Simulation summary

thermal ALD of Ir on Ir(111) from Ir(Me-amd)(CO)2, then HI, then H2 (doses: 10 Pa for 2 s then 100 Pa for 10 s then 100 Pa for 10 s, with 5 s purges, Me-amd: N,N'-dimethylacetamidinate) was studied in a mean-field microkinetic model on optB88-vdW//rev-vdW-DF2 (worse than guessing on published processes) (remark: this model missed its lab check; the model has no sink for the precursor's carbon, so any that stays limits growth; no growth of Ir, with solid C favoured; that may be false, as this functional puts deposition too far uphill), where its net Ir atom uptake per ALD cycle at 100 °C equals 0.063 atoms/nm².

Within a mean-field microkinetic model on rev-vdW-DF2 (worse than guessing on published processes), thermal ALD of IrSi on Si-terminated IrSi(011) (axes b < a < c) from Ir(CH2CHCH2)(CO)3, then Si2Cl6, then H2 (doses: 10 Pa for 2 s then 100 Pa for 10 s then 100 Pa for 10 s, with 5 s purges) (remark: this model missed its lab check; growth from the precursor alone may be false; the model has no sink for the precursor's carbon, so any that stays limits growth; no growth of IrSi; that may be false, as this functional puts deposition too far uphill; not yet steady) is found to have a net Ir atom uptake per ALD cycle at 200 °C of 0.084 atoms/nm² and a net Si atom uptake per ALD cycle at 200 °C of 0.011 atoms/nm².